Computed values

compound  system  method  remark  result
interstitial C near the interface of SiO2 on the polar faces of 4H-SiC  1.0 Å into the amorphous SiO2 from interface 1, the Si face, (0001), of 4H-SiC against SiO2, bonded to 1 H + 1 O + 1 Si at charge +2, bonded to 1 O + 3 Si at charge -2  HSE06  one site in one model; one charge is only metastable; the defect moves or rebonds away from this site; this method missed its lab check  transition level above valence band of amorphous SiO2 (0/-2) 6.24 eV; transition level below conduction band of amorphous SiO2 (0/-2) 1.23 eV
interstitial H near the interface of monoclinic HfO2(001) on amorphous SiO2  1.5 Å into the amorphous SiO2 from interface 1, bonded to 1 O at charge +1, bonded to 1 Si at charge -1  HSE06  one site in one model; a metastable level; the H stays a proton, with its electrons on the stack's own atoms; this method missed its lab check  transition level above valence band of amorphous SiO2 (0/-1) 3.47 eV; transition level below conduction band of amorphous SiO2 (0/-1) 4.00 eV